Computed values

ordered Zr0.5Ti0.5O2 (Cmmm, No. 65) was studied in PBE, where its orientationally averaged effective hole mass (harmonic average) equals 2.116 m0.
Within PBEsol, Zn6SeTe5 (P3m1, No. 156) (+2% uniaxial strain along [1-100]) is found to have an orientationally averaged effective hole mass (harmonic average) of 0.214 m0, a strain energy per atom of 2.113 meV per atom and a σ_uniaxial (tensile > 0) of 1.321 GPa.
cubic CaTiO3 (Pm-3m) was studied in WC, where its orientationally averaged effective hole mass (harmonic average) equals 1.207 m0.
Within WC, AlGaO3 (R3m, No. 160) (+0.8% biaxial strain in the (11-20) plane) is found to have an orientationally averaged effective hole mass (harmonic average) of 0.758 m0.
Within vdW-DF-cx, ZnO (P42/mnm) (+3% biaxial strain in the (001) plane) is found to have an orientationally averaged effective hole mass (harmonic average) of 0.421 m0, a strain energy per atom of 9.155 meV per atom and an average of the two in-plane principal stresses (tension taken as positive) of 3.728 GPa. Experiment gives unstrained ZnO (wurtzite, P63mc) a hole mass of 0.59 m_e.
WO3 (Cmcm) was studied in LDA (remark: doubtful), where its orientationally averaged effective hole mass (harmonic average) equals 1.531 m0.
Within PBEsol, Ti2HfSr3O9 (Cmmm, No. 65) (+1% biaxial strain in the (001) plane) is found to have an orientationally averaged effective hole mass (harmonic average) of 1.282 m0, a strain energy per atom of 2.773 meV per atom and an average of the two in-plane principal stresses (tension taken as positive) of 3.766 GPa.
ScInN2 (C2/m) (-2.25% biaxial strain in the (001) plane, other dimensions held) was studied in r2SCAN, where its orientationally averaged effective hole mass (harmonic average) equals 0.554 m0.
lutetium tantalate (P21, No. 4) was studied in WC (remark: doubtful), where its orientationally averaged effective hole mass (harmonic average) equals 2.175 m0.
Within r2SCAN+D3(BJ), SnZrS3Se (P3m1, No. 156) (+1.5% biaxial strain in the (0001) plane) is found to have an orientationally averaged effective hole mass (harmonic average) of 0.359 m0, a strain energy per atom of 4.908 meV per atom and an average of the two in-plane principal stresses (tension taken as positive) of 2.208 GPa.
ordered Ga0.5Al0.5Sb (Cm, No. 8) (+1.6% uniaxial strain along [001]) was studied in LDA (remark: doubtful: the gap is so narrow that the bands may be inverted), where its orientationally averaged effective hole mass (harmonic average) equals 0.113 m0.
Ti2BiKO6 (Amm2, No. 38) was studied in LDA, where its orientationally averaged effective hole mass (harmonic average) equals 1.571 m0.